Calculated properties

Within PBEsol, W3MoO12 (P4/mmm) is found to have a ΔHf of -2.1 eV per atom.

Within PET-OMat-S (machine-learned potential), CrWN2 (P-3m1) is found to have a ΔHf of -0.4 eV per atom.

Within PBE, CoNi2Al (R-3m) is found to have a ΔHf of -0.1 eV per atom.

NbMnB4 (Pmmm) was studied in r²SCAN (remark: doubtful: it includes the strain energy of another functional's geometry), where its ΔHf equals -0.5 eV per atom.